crystal  case  method  remark  result
cyclo[C(CH2)CHCHCHCH] adsorbed on Sc/Si-terminated ScSi(010) (axes c < a < b)  -  rev-vdW-DF2  this method missed its lab check  binding energy to the surface (negative if bound) -3.12 eV; formation energy with CH₄(g) and H₂(g) as reference states 4.72 eV
bare Mo(110)  reaction NMe2* + H* → HNMe2 (ligand's removal by adsorbed hydrogen; following HNMe2 → NMe2* + H*), 1.12 nm² cell  rev-vdW-DF2//r2SCAN+rVV10  not checked against measurements  reaction energy with products at infinite separation 2.10 eV
dissociative electron ionisation of isolated Y(OH) (products: Y, OH⁺, 2 e⁻)  -  r2SCAN-D4//ωB97X-D3(BJ)  not checked against measurements; an atom's spin-orbit lowering may be too small  thermochemical reaction threshold ΔE(0 K) 18.27 eV
Er(Hf) substitutional point defect at the 180° domain wall with (010) wall plane in FE orthorhombic Pca2_1 Hf₀.₅Zr₀.₅O₂  with tetragonal displacements inverted across the wall and no slip of the polar layers, giving local Pbca order, alternating cation planes normal to c, charge state -1, defect occupying (0, 0, 0) in reduced coordinates of the nonpolar parent, 53 Å² of wall per defect, wall motion taking oxygen across the cation plane  LDA on r2SCAN+rVV10 geometries  not checked against measurements  domain-wall motion barrier without the defect, for the same wall area 0.766 eV
In-Zn-O in the amorphous phase (In:Zn at. ratio 1:3)  Zn atom (bonded to 4 O; 3.83 Å from the defect) at an O vacancy (charge 0; the missing O was bonded to 1 In and 3 Zn; nearest metals Zn at 1.6 Å, Zn at 1.8 Å, In at 1.9 Å, Zn at 3.1 Å and Zn at 3.2 Å)  r2SCAN  such values missed their lab check; a learned potential made the glass; it may ionize in a larger cell; the sign means little, as η is near 1  ⁶⁷Zn C_Q 26.4 MHz; EFG asymmetry parameter η 0.95
bare RuAl(110) surface  Si atom (bonded to 3 C and Cl) of intact adsorbed SiMe3Cl, surface coverage 1.00 nm⁻²  r2SCAN+rVV10  at best metastable, as a reacted form is lower  minimum bond distance r_min(Si–C) 1.85 Å; longest Si-C bond distance 1.86 Å; silicon–chlorine bond length 2.12 Å; height above the topmost non-hydrogen atom of the adsorbate-free surface 3.9 Å
a-HfO₂/a-In₃GaZn₂O₈ interface with a nearby oxygen vacancy  0.0 Å into the amorphous HfO2 from interface 2, total charge 0, reaction: the O vacancy + H2 → 2 H on its cations  HISS  one path at one site in one model; may include a change elsewhere in the stack; not checked against measurements  energy of the transition state with respect to the neutral site plus free H₂ 0.99 eV; ΔEFS vs. neutral site + H₂(g) -0.16 eV
the reaction CH3C(CH3)NH* → CH3C(CH3)N* + H* on Co/Si-terminated CoSi(100)  -  optB88-vdW//rev-vdW-DF2  the same calculation in rev-vdW-DF2 missed its lab check  barrier height from the adsorbed reactant to the transition state 1.10 eV; transition-state energy relative to the gas-phase reactant -0.61 eV
sinoite (Si₂N₂O)  oxygen divacancy (V_O–V_O), charge -2, atom: O with 2 Si at 1.63 Å, 3.4 Å from the defect  PBEsol ΔSCF on r2SCAN geometries  such values missed their lab check  binding-energy shift of the O 1s photoemission peak from its position in the defect-free material -1.25 eV
a free-standing (0001) film of 4 cation layers cut from hexagonal (P-3m1) La2O3  indexed on a 3.9 × 3.9 × 6.1 Å cell, in-plane lattice relaxed, with areas as cut, bare  r2SCAN+rVV10  not checked against measurements; the k-mesh can miss a band edge  ionisation energy (mean of both faces) 6.04 eV; Eea averaged over the two sides 1.54 eV; calculated band gap (counting any surface states) 4.50 eV
imidazole adsorbed on β-Si3N4(0001) with 6.0 NH2 and 6.0 NH per nm²  molecular adsorbate, areal density 0.67 nm⁻²  r2SCAN+rVV10  -  surface deformation energy 0.13 eV; adsorbate preparation energy 0.03 eV; adsorbate-slab interaction energy, excluding deformation energies -0.75 eV; non-local dispersion part of the adsorption energy -0.23 eV
an O vacancy near the interface of amorphous Al2O3 on amorphous InGaZnO4  1.6 Å into the amorphous InGaZnO4 from interface 2, total charge 0, reaction: the O vacancy + H2 → 2 H on its cations  HSE06  one path at one site in one model; not checked against measurements  forward reaction barrier 1.34 eV; reverse reaction barrier 0.98 eV; total-energy change from initial to final state 0.35 eV
pristine (0001) facet of Co  ordered monolayer of the phosphonic acid C12H27O3P (R-PO(OH)2 → RPO3H* + ½ H2, R = dodecyl), 1-molecule cell, 3.81 molecules/nm²  BEEF-vdW on rev-vdW-DF2 geometries  this kind of calculation missed its lab check; such changes were mostly too negative  overlayer-induced change in work function ΔW -1.33 eV
wz-AlN:Ca,Ti with 8.33% Ca and 8.33% Ti as percentages of all cation sites  (0001) layer biaxially strained by -1%, one Al₄₀Ca₄Ti₄N₄₈ quasirandom cell, no configurational averaging  PBEsol  not checked against measurements  low-frequency dielectric constant for E ⊥ c, clamped cell 9.45; static dielectric constant parallel to c at constant strain, ε∥^S 11.92
the reaction Rh(PF3)* → Rh* + PF3* on Rh(211)  -  r2SCAN+rVV10//rev-vdW-DF2  the same calculation in rev-vdW-DF2 missed its lab check; no saddle, as the path falls straight to the products; the slab's lower magnetic state isn't used  E_max(proposed path) − E(adsorbed reactant) 0.07 eV
amorphous indium gallium zinc oxide with an atomic ratio of In:Ga:Zn = 1:1:4  O atom (bonded to 2 In and 1 Zn at 1.90 to 2.12 Å), melt-quench model no. 2, without defects  r2SCAN with semicore states  such values missed their lab check; a learned potential made the glass  ¹⁷O C_Q 4.40 MHz
pristine α-Al₂O₃(0001)  O atom (bonded to C, and to Al of the surface; one of 2 alike) of intact adsorbed CO2, surface coverage 0.73 nm⁻²  PBEsol ΔSCF on r2SCAN+rVV10 geometries  not checked against measurements  EB(O 1s) − EB(O 1s, O bonded to C in CO₂ gas) -3.19 eV
HI* dissociation to H* and I* on the Al-terminated Al₃Ta(110) surface  -  harmonic transition-state theory on rev-vdW-DF2  this method missed its lab check on barriers; no saddle, as the path falls straight to the products  base-10 logarithm of the forward reaction rate constant in s⁻¹ at 200 °C 13.0; base-10 logarithm of the forward reaction rate constant in s⁻¹ at 300 °C 13.1; base-10 logarithm of the forward reaction rate constant in s⁻¹ at 400 °C 13.1; log10 kb (s⁻¹ per site, unit coverages) at 300 °C 1.7; common logarithm of the reaction probability per molecule striking the surface from the gas at 300 °C 0.0
subsurface H migration toward the (0001) surface of Ru  the most weakly bound atom of an adsorbed layer of 15.7 H atoms/nm² (9 per cell), with the others left on the surface, from its most stable site up to 2.15 Å deep to that on the surface, no tunneling  RPBE + harmonic transition-state theory on rescaled rev-vdW-DF2 geometries and vibrations  not checked against measurements  log10 of the rate coefficient in 1/s at 200 °C 12.0; log10 of the rate coefficient in 1/s at 300 °C 12.2; log10 of the rate coefficient in 1/s at 400 °C 12.3
amorphous indium gallium zinc oxide with an atomic ratio of In:Ga:Zn = 2:1:2  O atom (bonded to 1 In, 1 Ga and 1 Zn; 3.13 Å from the defect) at an O vacancy (charge 0; the missing O was bonded to 1 In, 1 Ga and 2 Zn; nearest metals Zn at 1.6 Å, Ga at 1.8 Å, Zn at 1.8 Å, In at 2.9 Å and Zn at 3.4 Å)  HSE06 on r2SCAN geometries  such values missed their lab check; a learned potential made the glass  ¹⁷O C_Q 4.58 MHz
zinc-blende AlP  arsenic-for-phosphorus substitution, uncharged defects, concentration 1×10^20 cm^-3  HSE06 (partly with r2SCAN force constants) + T-matrix and Boltzmann transport  the same calculation in r2SCAN missed its lab check  200 K lattice thermal conductivity 91.4 W/mK; 400 K lattice thermal conductivity 48.2 W/mK; 600 K lattice thermal conductivity 33.0 W/mK
reaction AsH₂(OH)(g) → AsH₂(g) + OH(g)  -  CCSD(T)//ωB97X-D3(BJ)  not checked against measurements  bond dissociation energy at 0 K 3.27 eV
nonpolar Pbcn phase of Hf₀.₅Zr₀.₅O₂ with 6.25% cation-site Nb and 3.12% anion-site N substitution  fully relaxed, single Hf₁₅Zr₁₅Nb₂O₆₂N₂ SQS  PBEsol  not checked against measurements  shortest cell edge in the pseudocubic setting 4.937 Å; second-longest pseudocubic lattice parameter 5.187 Å; longest pseudocubic axis 5.694 Å
wz-Al₀.₆₇Sc₀.₃₃N:Mg,Ti with 4.17% Mg and 4.17% Ti as percentages of all cation sites  fully relaxed, single Al₂₈Sc₁₆Ti₂Mg₂N₄₈ SQS  LDA  not checked against measurements  lattice parameter a 3.273 Å; c 4.889 Å